DFT results

formula  system  method  remark  result
GaCl3 adsorbed on the hydroxylated (010) surface of β-Ga2O3 bearing 5.8 terminal OH/nm² and 5.8 bridging OH/nm²  coverage 0.73 per nm², intact  rev-vdW-DF2//r²SCAN+rVV10  not checked against measurements; counts from the monomer, though the vapour can be largely dimers  ΔE_ads (negative means binding) -1.68 eV
gas-phase reaction BiH2(NMe2) → BiH3 + MeN=CH2  -  ωB97M-V//PBE0-D3(BJ)  not checked against measurements  ΔrH(298 K) 62.8 kJ/mol; ΔrG (298 K, 1 bar) 19 kJ/mol; ΔrG (500 K, 1 bar) -11 kJ/mol; ΔrG (700 K, 1 bar) -40 kJ/mol